When Mg on C's site next to Sn on C's site in C (space group Fd-3m) (charge -1, spin 1/2, about C1 symmetry, nucleus: C with 4 C at 1.47 to 1.57 Å, 2.38 Å from the atom with the most spin) is calculated with DD-PBE0 on HSE06 geometries, the isotropic HFCC for ¹³C is 17.0 MHz, the axial component b of the carbon-13 hyperfine tensor (A∥ = a + 2b) is 1.29 MHz and the local spin population from Voronoi analysis is 0.014 electrons.

We ran DD-PBE0 on HSE06 geometries on Sc incorporated on the Si sublattice paired with Sc incorporated on the Si sublattice in 4H-carborundum (4H polytype, charge -1, spin 1/2, on the quasi-cubic site of Si and the quasi-cubic site of Si, about C1 symmetry, nucleus: C with 4 Si at 1.89 to 1.92 Å, 3.02 Å from the atom with the most spin) and found that its isotropic HFCC for ¹³C is 7.91 MHz, its axial component b of the carbon-13 hyperfine tensor (A∥ = a + 2b) is 3.79 MHz and its local spin population from Voronoi analysis is 0.033 electrons.